Simulation summary

- NiSi (space group Pnma), As-O pair (As on Si's site and O off-centre on a vacant Ni site), MnP type structure, 96-site supercell, 4.59 Å apart, on lattice sites 3.48 Å apart, sharing no host neighbours, O beside 3 Si: r2SCAN meta-GGA shortest O-Si interatomic distance 1.74 angstrom, displacement of O from the ideal lattice site 1.14 angstrom
- TaSi2 (space group P6222), O trapped at a vacancy of Si, O next to 1 Si: r2SCAN meta-GGA shortest O-Si interatomic distance 1.68 angstrom, off-center displacement of O from the vacancy at the nearest ideal Si site 1.08 angstrom